zinc-blende BePo (space group F-43m), (110) surface
functional: band alignment in G0W0 (on r2SCAN's bands)
ionisation energy by G0W0: 5.70 eV

ordered SrSmGa0.75Al0.25O4 (space group P4mm), (111) slab
functional: band alignment in G0W0 (on r2SCAN's bands)
remark: about 0.7 eV less on a face of like energy; a learned potential puts a cut that couldn't be used 0.23 J/m² lower; 4f levels left out
ionisation energy by G0W0: 6.41 eV
electron affinity by G0W0: 2.53 eV
barrier for holes from CdTe by G0W0 at the most stable face: 0.12 eV
limiting barrier from CdTe by G0W0: 0.12 eV

RaHfN2 (space group Cmce), (010) surface
functional: band alignment in G0W0 (on r2SCAN's bands)
remark: the crystal distorts in a learned potential
ionisation energy by G0W0: 2.49 eV
electron affinity by G0W0 at the most stable face: 0.60 eV

LiTm2PS2 (space group P-3m1), (0001) surface, against: TiO2
functional: G0W0 from r2SCAN, with the vacuum from r2SCAN
remark: 4f levels left out
ionisation energy by G0W0: 4.62 eV
electron affinity by G0W0: 3.00 eV

Cl4HIn5O6 (space group P21/m), (001) slab
functional: band alignment in G0W0 (on r2SCAN's bands)
ionisation energy by G0W0: 9.09 eV
electron affinity by G0W0 at the most stable face: 5.36 eV

Au2CdO4 (space group I41/a), (110) slab
functional: band alignment in G0W0 (on r2SCAN's bands)
remark: a learned potential puts a cut that couldn't be used 0.17 J/m² lower
ionisation energy by G0W0: 7.27 eV
electron affinity by G0W0 at the most stable face: 4.39 eV

O7Pt2Tm2 (space group Fd-3m), (211) slab
functional: band alignment in G0W0 (on r2SCAN's bands)
remark: a learned potential puts a cut that couldn't be used 0.56 J/m² lower; 4f levels left out
ionisation energy by G0W0: 6.42 eV
electron affinity by G0W0 at the most stable face: 3.12 eV

Bi6Cl7NbO8 (space group P21/m), (001) slab
functional: band alignment in G0W0 (on r2SCAN's bands)
ionisation energy by G0W0: 8.57 eV
electron affinity by G0W0 at the most stable face: 5.26 eV

SnVO3(PO4) (space group P-1), (001) surface
functional: band alignment in G0W0 (on r2SCAN's bands)
remark: about 0.9 eV more on a face of like energy
ionisation energy by G0W0: 10.11 eV
electron affinity by G0W0 at the most stable face: 3.91 eV

Li2TaVO6 (space group R3), (11-20) surface
functional: band alignment in G0W0 (on r2SCAN's bands)
remark: about 0.4 eV less on a face of like energy; a learned potential puts a cut that couldn't be used 0.21 J/m² lower
ionisation energy by G0W0: 8.99 eV
electron affinity by G0W0 at the most stable face: 4.85 eV

TlIn2Ga2O6(AsO4) (space group R-3), (0001) surface
functional: band alignment in G0W0 (on r2SCAN's bands)
ionisation energy by G0W0: 11.40 eV
electron affinity by G0W0 at the most stable face: 8.49 eV

GaIO6Zn (space group P42nm), (110) slab
functional: band alignment in G0W0 (on r2SCAN's bands)
ionisation energy by G0W0: 10.16 eV
electron affinity by G0W0 at the most stable face: 7.27 eV

ordered K0.25Na0.75GaTe2 (space group P21), (111) slab, against: water
functional: band alignment in G0W0 (on r2SCAN's bands)
remark: from the mean of two faces 1.1 eV apart; about 0.5 eV more on a face of like energy
ionisation energy by G0W0: 6.09 eV
electron affinity by G0W0: 3.29 eV
margin for making oxygen at pH 7 by G0W0: 0.84 eV

CdCl4Li2 (space group Fd-3m), (310) slab
functional: band alignment in G0W0 (on r2SCAN's bands)
ionisation energy by G0W0: 9.72 eV
electron affinity by G0W0 at the most stable face: 3.09 eV

F2MoO4Sn (space group P-1), (010) slab
functional: band alignment in G0W0 (on r2SCAN's bands)
ionisation energy by G0W0: 10.72 eV
electron affinity by G0W0 at the most stable face: 5.87 eV